Calculated properties

Formula; Space group; System; Method; Remark; Result
CuCrP2Se6; C2; -; r²SCAN+rVV10; -; "density 4.88 g/cm³; energy above competing phases -19 meV/atom; cohesive energy 3.45 eV/atom"
YGe3; Pmma; -; r²SCAN; -; net magnetic moment 0.00 μB/atom
AlCo2Y2; Immm; (013) face; r²SCAN; -; work function 3.48 eV
Fe4HoP2; P42/mnm; -; r²SCAN; -; bulk modulus 146 GPa
Pt5Y; P6/mmm; (21-30) face; r²SCAN; -; surface energy 1.71 J/m2
HoZr2Pb; Cmcm; -; r²SCAN; 4f moments left out; net magnetic moment 0.00 μB/atom
Ag2GaInS4; I-4; -; r²SCAN; -; "density 4.76 g/cm³; energy above competing phases 0 meV/atom; cohesive energy 3.44 eV/atom"
Cd2S3Zn; Imm2; -; r²SCAN+rVV10; -; volume 22.9 Å³/atom
O2TeY2; I4/mmm; atoms: as cut; G₀W₀@r²SCAN; -; theoretical band gap by G0W0 2.25 eV
Sc5Si6; Cmmm; -; r²SCAN; -; "elongation of the equilibrium shape 1.1; flatness of the equilibrium shape 1.02; share of the equilibrium shape on its main form of face 43 %; mean surface energy of the equilibrium shape 1.194 J/m²; formation energy of a 5 nm particle -0.586 eV per atom; sphericity of the equilibrium shape 0.91"
As10Si7Sr; P1; -; r²SCAN; -; volume 23.1 Å³/atom
AuCs3Ge4; Pmmn; (110) face; r²SCAN; on (110), C next to Cs, H to Cs and Ge; "barrier to splitting gaseous CH4 in r2SCAN 1.957 eV; energy of CH4's fragments side by side in r2SCAN 1.49 eV; transition-state energy for splitting CH4 in r2SCAN 1.96 eV"